Simulation summary

| crystal | symmetry | functional | average DOS within approximately ±0.2 eV of the Fermi level [states/eV per atom] |
|---|---|---|---|
| TiPdGe | P-62m | PW91 | 0.502 |